Formula	Symmetry	Case	experimental value	Theory	Remark	Formation energy per atom [eV/atom]
Sn2ZrS6	No. 148	-	-	HSE06+D3(BJ)	-	-0.96
GaCdZn2Rh8Sc4	No. 139	-	-	DFT-r2SCAN	-	-0.84
Hf5Ta4	No. 164	-	-	DFT-HSE06	-	0.20
C2H12F6N6Ti	No. 12	-	-	r2SCAN+D3(BJ)	-	-1.23
Sn3ZrS5Te3	No. 156	-	-	TM	doubtful: it includes the strain energy of another functional's geometry	-0.61
ordered AlSe0.5S0.5	No. 10	-	-	DFT-r2SCAN	-	-0.87
HgGeBi2	No. 122	-	-	DFT (LDA)	doubtful: it includes the strain energy of another functional's geometry	0.22
Pt3Ta	No. 59	-	-	DFT (LDA)	doubtful: it includes the strain energy of another functional's geometry	-0.74
Sn4Mn4YLa2	No. 71	-	-	MS0	not the ground state; doubtful: it includes the strain energy of another functional's geometry	-0.44
Al2CdC	No. 194	-	-	DFT-r2SCAN	-	-0.01
ZrLi2Rb2Te4	No. 21	-	-	DFT (LDA)	doubtful: it includes the strain energy of another functional's geometry	-1.00
Cu3BeS4	No. 215	-	-	SevenNet-0 (machine-learned potential)	-	-0.40
In3Rh	No. 63	-	-	optB88-vdW	doubtful: it includes the strain energy of another functional's geometry	-0.21
TiFeIr6	P-6m2	-	-	DFT-r2SCAN	not the ground state	-0.39
Pd2CeCaAs2	No. 51	-	-	DFT-PBEsol	-	-1.06
ScNaO2	No. 166	-	-	DFT-HSE06	-	-2.72
PdCoGeSi3	No. 160	-	-	MACE-MPA-0 (machine-learned potential)	-	-0.31
MnScS3	No. 62	-	-	DFT-PBEsol	-	-1.23
rock-salt HgSe	Fm-3m	started as rocksalt	HgSe (α, F-43m): formation enthalpy -58 kJ/mol (298 K, average of high-temperature measurements, third law vapour pressure)	PET-OMat-S (machine-learned potential)	-	-0.04
NiZrMg	No. 189	-	-	MS0	-	-0.20
GaIn6P6Sb	No. 160	-	-	DFT-PBEsol	-	-0.16
LuScRh2Te2	P-4m2	-	-	DFT-HSE06	doubtful: it includes the strain energy of another functional's geometry	-1.35
CoLiNaS2	No. 8	-	-	r2SCAN+rVV10	-	-1.09
Ba3As2S8	No. 164	-	-	DFT-PBEsol	-	-1.12